DFT results

cesium strontium chloride (CsSrCl3) (space group Cm, no. 8), +1.5% uniaxial strain along [100] by optB88-vdW (remark: doubtful) => V/N 36.3 Å³ per atom
Ti8Al2C3N3 (space group P-3m1) by PBEsol => V/N 11.5 Å³ per atom